Calculations on CuTi2Ge in P4/mmm, no. 123 (ε_biax = -1% in the (001) plane) with HSEsol yield a theoretical band gap E_g of 0.00 eV.
Calculations on Al2In2P3As in R3m, no. 160 (+1% uniaxial deformation along [0001]) with DD-RSH-CAM yield a theoretical band gap E_g of 1.60 eV.
With SevenNet-0 (machine-learned potential), we obtain for Al8CuTi2 in P4/mmm, no. 123 a frequency of the lowest Γ-point optical mode (negative values denote imaginary frequencies) of 72.96 cm⁻¹.
With TPSS, we obtain for CuInTe2 in P-42_1m, no. 113 (at the lattice parameters of ScCuTe2) an average DOS within approximately ±0.4 eV of the Fermi level of 0.497 states/eV per atom.
Calculations on Pd3In2 in I4/mmm with optB88-vdW yield an average DOS within approximately ±0.2 eV of the Fermi level of 0.346 states/eV per atom.
Calculations on SnGe2Si7 in R3m with MS-B86bl (remark: doubtful: it includes the strain energy of another functional's geometry) yield an enthalpy of formation of 0.08 eV atom⁻¹.
Calculations on KHF in C2/m with DFT-PBEsol (remark: without LO-TO splitting) yield a highest Γ-point phonon frequency of 3994 cm⁻¹.
Calculations on SiO2 in Ibam (-3.6% biaxial strain in the (010) plane, other dimensions held) with PET-OMat-S (machine-learned potential) yield a strain-induced change in total energy of 10.45 meV atom⁻¹ and an average in-plane stress (σ_xx + σ_yy)/2 (tensile > 0) of -3.740 GPa.
With DFT-HSE06, we obtain for Au5LaF8 in I-4m2, no. 119 (at the lattice parameters of LaAg5F8) a theoretical min. direct gap of 1.991 eV.
Calculations on VHfF6 in Fm-3m, no. 225 with DFT-HSE06 yield a largest local spin magnetic moment μ_spin of 2.714 μ_B.
Calculations on Ba2LaRuO6 in R-3 (+1.5% biaxial strain in the (0001) plane) with DFT-r2SCAN (remark: not the ground state) yield a net spin moment of 0.30 μB/atom.
Calculations on Cu2Ca2PAs in P-6m2, no. 187 (-1.6% uniaxial deformation along [1-100]) with DFT-r2SCAN yield a cell volume per atom of 18.9 Å³/atom.